With DFT-PBEsol, we obtain for hexagonal NbMoN2 (P-6m2, hexagonal) (on the lattice of HfMoN2) an avg. NN distance rNN of 2.192 Å and an average distance from the Nb site to its 6 nearest neighbors of 2.217 Å. Calculations on Cd2Zn6SeS5Te2 (Cmm2) (+2% biaxial strain in the (001) plane, other dimensions held) with DFT-PBE yield an avg. NN distance rNN of 2.489 Å, a minimum first-shell coordination distance d_min of Cd of 2.597 Å and a distance from cadmium to the furthest atom in its first coordination sphere of 2.672 Å. With r²SCAN+D3(BJ), we obtain for hexagonal TiMoS4 (P-6m2, hexagonal) (+2.25% shear strain between [11-20] and [1-100]) an avg. NN distance rNN of 2.406 Å, a minimum first-shell coordination distance d_min of Mo of 2.407 Å and a distance from molybdenum to the furthest atom in its first coordination sphere of 2.427 Å. With DFT-PBEsol, we obtain for orthorhombic Mn2PtNi5 (Pmmm, orthorhombic) (on the lattice of Mn2CoNi5) an avg. NN distance rNN of 2.423 Å and an average distance from the Pt site to its 12 nearest neighbors of 2.507 Å. With DFT-PBE, we obtain for a two-dimensional crystal of HfZrS2Se2 (+2% biaxial strain in its plane) an avg. NN distance rNN of 2.627 Å, a geometric thickness (center to center of the outermost atoms) of 3.182 Å, a minimum first-shell coordination distance d_min of Hf of 2.585 Å and a distance from hafnium to the furthest atom in its first coordination sphere of 2.707 Å. With DFT-r2SCAN, we obtain for monoclinic MgCdW2O8 (P2, monoclinic) (+3.6% uniaxial strain along [001], other dimensions held) (remark: doubtful) an avg. NN distance rNN of 1.910 Å, a minimum first-shell coordination distance d_min of Mg of 2.138 Å and a distance from magnesium to the furthest atom in its first coordination sphere of 2.221 Å. Calculations on pyrite-type RuS2 (Pa-3) (+1.5% biaxial strain in the (001) plane, other dimensions held) with DFT-r2SCAN yield an avg. NN distance rNN of 2.257 Å, a minimum first-shell coordination distance d_min of S of 2.201 Å and a distance from sulfur to the furthest atom in its first coordination sphere of 2.392 Å. Calculations on Sc3Ga2AlN6 (Cm) (on the lattice of In3Ga2AlN6) with DFT-PBEsol yield an avg. NN distance rNN of 1.995 Å and an average distance from the Sc site to its 4 nearest neighbors of 2.101 Å. With rev-vdW-DF2, we obtain for trigonal CrSeTe (P3m1, trigonal) (+1.5% shear strain between [0001] and [11-20]) an avg. NN distance rNN of 2.543 Å, a minimum first-shell coordination distance d_min of Te of 2.715 Å and a distance from tellurium to the furthest atom in its first coordination sphere of 2.721 Å. With DFT-PBEsol, we obtain for AgLi5AlSn (R3m) (-2.4% uniaxial strain along [0001], other dimensions held) an avg. NN distance rNN of 2.681 Å, a minimum first-shell coordination distance d_min of Al of 2.597 Å and a distance from aluminum to the furthest atom in its first coordination sphere of 2.781 Å. With DFT-r2SCAN, we obtain for cubic zinc arsenide (Pn-3m, cubic) (on the lattice of Zn3P2) an avg. NN distance rNN of 2.445 Å and an average distance from the As site to its 6 nearest neighbors of 2.445 Å. With DFT-PBE, we obtain for monoclinic aluminum tantalate (C2/m, monoclinic) (+1.5% shear strain between [010] and [001]) an avg. NN distance rNN of 1.884 Å, a minimum first-shell coordination distance d_min of Al of 1.840 Å and a distance from aluminum to the furthest atom in its first coordination sphere of 2.006 Å. Calculations on CaPbRu2O6 (I-42m) (on the lattice of SrPbRu2O6) with DFT-PBE yield an avg. NN distance rNN of 2.121 Å and an average distance from the Ca site to its 12 nearest neighbors of 2.818 Å. Calculations on SrPbRu2O6 (Fm-3m) (on the lattice of SrCaRu2O6) with DFT-PBE yield an avg. NN distance rNN of 2.134 Å and an average distance from the Pb site to its 12 nearest neighbors of 2.787 Å. Calculations on trigonal TiSSe (P3m1, trigonal) (on the lattice of HfSSe) with rVV10 yield an avg. NN distance rNN of 2.542 Å and an average distance from the Ti site to its 6 nearest neighbors of 2.572 Å. Calculations on Mn3Co2Pt5 (P2/m) (+3.38% shear strain between [001] and [010]) with DFT-PBE yield an avg. NN distance rNN of 2.647 Å, a minimum first-shell coordination distance d_min of Pt of 2.640 Å and a distance from platinum to the furthest atom in its first coordination sphere of 2.907 Å. With DFT-r2SCAN, we obtain for rhombohedral BiSc2AlO6 (R3, rhombohedral) (on the lattice of BiFe2AlO6) an avg. NN distance rNN of 1.953 Å and a Sc-site bond distance averaged over the first neighbor shell of 2.047 Å. Calculations on PbZrO3 (P4mm) (on the lattice of PbTiO3) with DFT-PBEsol yield an avg. NN distance rNN of 2.066 Å and an average distance from the Zr site to its 5 nearest neighbors of 1.982 Å. Calculations on a two-dimensional crystal of BiSbSTe2 (-0.5% biaxial strain in its plane) with DFT-PBE yield an avg. NN distance rNN of 2.970 Å, a geometric thickness (center to center of the outermost atoms) of 7.065 Å, a minimum first-shell coordination distance d_min of Bi of 2.978 Å and a distance from bismuth to the furthest atom in its first coordination sphere of 3.061 Å. Calculations on CoNi3Si8 (R-3m) (+3.38% shear strain between [1-100] and [11-20]) with DFT-PBE yield an avg. NN distance rNN of 2.312 Å and a minimum first-shell coordination distance d_min of Si of 2.286 Å. With DFT-PBE, we obtain for orthorhombic dicobalt carbide (Pnnm, orthorhombic) (+3.6% biaxial strain in the (001) plane, other dimensions held) an avg. NN distance rNN of 1.915 Å, a minimum first-shell coordination distance d_min of C of 1.915 Å and a distance from carbon to the furthest atom in its first coordination sphere of 1.960 Å. Calculations on monoclinic InGa3Al2N6 (Cm, monoclinic) (+2% uniaxial strain along [010], other dimensions held) with DFT-r2SCAN yield an avg. NN distance rNN of 1.944 Å, a minimum first-shell coordination distance d_min of In of 2.094 Å and a distance from indium to the furthest atom in its first coordination sphere of 2.141 Å. With rev-vdW-DF2, we obtain for trigonal Sc2GeSb2Se7 (P-3m1, trigonal) (+1.5% biaxial strain in the (0001) plane, other dimensions held) an avg. NN distance rNN of 2.777 Å, a minimum first-shell coordination distance d_min of Sc of 2.640 Å and a distance from scandium to the furthest atom in its first coordination sphere of 2.903 Å. With DFT-r2SCAN, we obtain for trigonal Li2PtC2 (P-3m1, trigonal) (+1% uniaxial strain along [11-20], other dimensions held) an avg. NN distance rNN of 1.808 Å, a minimum first-shell coordination distance d_min of C of 1.262 Å and a distance from carbon to the furthest atom in its first coordination sphere of 1.262 Å. Calculations on tetragonal Ti2Ge2TeO (P4mm, tetragonal) (on the lattice of Zr2Ge2TeO) with DFT-PBE yield an avg. NN distance rNN of 2.615 Å and a Ti-site bond distance averaged over the first neighbor shell of 2.716 Å. With DFT-PBEsol, we obtain for a sheet of GeSnSSe3 (on the lattice of TiSnSSe3) an avg. NN distance rNN of 2.543 Å, a geometric thickness (center to center of the outermost atoms) of 3.172 Å and an average distance from the Ge site to its 6 nearest neighbors of 2.533 Å. With DFT-PBEsol, we obtain for monoclinic Zn2GeSiN4 (Pc, monoclinic) (+2.25% biaxial strain in the (001) plane, other dimensions held) an avg. NN distance rNN of 1.853 Å, a minimum first-shell coordination distance d_min of Ge of 1.868 Å and a distance from germanium to the furthest atom in its first coordination sphere of 1.896 Å. With DFT-PBE, we obtain for monoclinic Sc8P3I3 (C2/m, monoclinic) (-1.5% uniaxial strain along [001], other dimensions held) an avg. NN distance rNN of 2.688 Å, a minimum first-shell coordination distance d_min of Sc of 2.583 Å and a distance from scandium to the furthest atom in its first coordination sphere of 3.279 Å. Calculations on orthorhombic Fe3Co4PtPd4 (Pmm2, orthorhombic) (on the lattice of Fe3Co4PtNi4) with DFT-PBEsol yield an avg. NN distance rNN of 2.473 Å and an average distance from the Pd site to its 12 nearest neighbors of 2.508 Å. Calculations on cubic RbNb2O6 (Fd-3m, cubic) (on the lattice of RbW2O6) with DFT (LDA) yield an avg. NN distance rNN of 2.074 Å and an average distance from the Nb site to its 6 nearest neighbors of 1.941 Å. Calculations on V3W4N7 (P3m1) (+1.6% uniaxial strain along [0001], other dimensions held) with DFT-r2SCAN yield an avg. NN distance rNN of 2.134 Å, a minimum first-shell coordination distance d_min of V of 2.085 Å and a distance from vanadium to the furthest atom in its first coordination sphere of 2.135 Å. Calculations on gamma-Ge3N4 (Fd-3m) (+2% uniaxial strain along [110], other dimensions held) with DFT-PBE yield an avg. NN distance rNN of 1.958 Å, a minimum first-shell coordination distance d_min of Ge of 1.927 Å and a distance from germanium to the furthest atom in its first coordination sphere of 2.031 Å.